DFT results

Within HSE06, Cs<sub>2</sub>GeF<sub>2</sub>Br<sub>4</sub> (I4/mmm, tetragonal) is found to have a ΔH<sub>f</sub> of -1.78 eV atom⁻¹.
Co<sub>2</sub>PdNi<sub>2</sub> (I4/mmm, tetragonal) was studied in HSE06 (remark: doubtful: it includes the strain energy of another functional's geometry), where its ΔH<sub>f</sub> equals -0.12 eV atom⁻¹.
orthorhombic Zn3SSeTe (Imm2) was studied in HSE06, where its ΔH<sub>f</sub> equals -0.78 eV atom⁻¹.
Within HSE06, Cu3P (P63cm) (remark: doubtful: it includes the strain energy of another functional's geometry) is found to have a ΔH<sub>f</sub> of -0.10 eV atom⁻¹. In experiments on Cu3P (P63cm), the formation enthalpy is -152.3 kJ/mol, or -0.3946 eV/atom (298 K).
Within GAM, Ag<sub>4</sub>TeO<sub>5</sub> (I4/m, tetragonal) (remark: doubtful: it includes the strain energy of another functional's geometry) is found to have a ΔH<sub>f</sub> of -0.37 eV atom⁻¹.
orthorhombic ordered PbS0.2Te0.2Se0.6 (Imm2, no. 44) was studied in SevenNet-l3i5 (machine-learned potential), where its ΔH<sub>f</sub> equals -0.52 eV atom⁻¹.
Zr<sub>4</sub>NiGa (P4/mcc, tetragonal) was studied in HSE06 (remark: doubtful: it includes the strain energy of another functional's geometry), where its ΔH<sub>f</sub> equals -0.37 eV atom⁻¹.
Within HSE06, strontium metaantimonate (C2/m, monoclinic) (remark: doubtful: it includes the strain energy of another functional's geometry) is found to have a ΔH<sub>f</sub> of -1.84 eV atom⁻¹.